First-principles data

Fe3Se3S [R-3m] / GGA-PBEsol (remark: doubtful) / S-wave velocity of the polycrystalline material 1.912 km/s / Debye temperature from elastic constants 252.7 K
MgNSc2 [P63/mmc] / r2SCAN meta-GGA / enthalpy of formation -1.08 eV/atom
CGe5Si5Ta [P3m1] / PET-OMat-S (machine-learned potential) / average volume per atom 20.1 Å^3/atom
Cr5Ir [P4/mmm] / MACE-MPA-0 (machine-learned potential) / G_VRH 103.6 GPa / Hill Young's modulus EH 265.5 GPa / C11 351.7 GPa / C12 88.37 GPa / C13 163.5 GPa / C33 282.6 GPa
BiBr6CsMg [P-31c] / TM / computed minimum vertical band gap 3.808 eV
Ag2Rb2Se4Zr [C222], at 1 GPa / HSE06 hybrid DFT / average volume per atom 29.7 Å^3/atom
C4Cl4S3 [P-1], -0.75% biaxial strain in the (001) plane / r2SCAN+rVV10 / E(ε) − E(0) 0.211 meV atom⁻¹ / direction-averaged in-plane stress σip (positive for tension) -0.215 GPa
SrPd4O8 [R-3m], -3% biaxial strain in the (0001) plane / r2SCAN meta-GGA / average volume per atom 14.7 Å^3/atom
C5FeO5 [C2/c], +2.4% biaxial strain in the (100) plane, other dimensions held / HSE06+D3 (remark: doubtful) / directional harmonic mean hole mass ⟨1/mh*⟩⁻¹ 7.371 m_0
As2BiCsMg3Zn [Pmm2] / r2SCAN meta-GGA (remark: doubtful) / CBM effective mass 0.35 m_0
MoNb2V3 [R-3m], -3% biaxial strain in the (0001) plane, other dimensions held / LDA (VWN) (remark: doubtful: the average over energy may be far from the value at the Fermi level itself, and can even change the other way) / mean density of states in a window of roughly ±0.2 eV centred on EF 0.780 states/eV per atom
AlIr7 [Fm-3m] / GGA-PBEsol / mean density of states in a window of roughly ±0.2 eV centred on EF 0.763 states/eV per atom
LiPdPt4Sb [P4/mmm] / TM / enthalpy of formation -0.29 eV/atom
MgHgCdS3 [P3m1] / DFT-LDA / average volume per atom 23.4 Å^3/atom
N2SiSn [Ima2], at 5 GPa / B1WC / computed minimum vertical band gap 2.245 eV
Mg6Pb2SSe4Te3 [Fmm2] / HSE06 hybrid DFT / computed E_gap 1.88 eV